Calculated properties

Crystal & Case & Theory & Remark & Piezoelectric strain constant d$_{33}$ [pm/V] & Piezoelectric strain constant d$_{31}$ [pm/V] & Piezoelectric strain constant d$_{32}$ [pm/V] & Piezoelectric strain constant d$_{15}$ [pm/V] & Piezoelectric strain constant d$_{24}$ [pm/V] & Substrate-clamped piezoelectric response d33,f along c [pm/V] \\
\hline
Tb-doped polar orthorhombic Hf$_{0.5}$Zr$_{0.5}$O$_2$ (Pca2₁) with Tb on 6.25% of cation sites and charge-compensating vacancies on 1.56% of O sites & zero external stress, one Hf$_{15}$Zr$_{15}$Tb$_2$O$_{63}$ SQS supercell, one domain, index 1 for the long axis and 3 for the polar axis, pointing along P relative to fluorite & LDA & not checked against measurements & -3.2 & -0.1 & -2.7 & -1.3 & 8.5 & -4.24 \\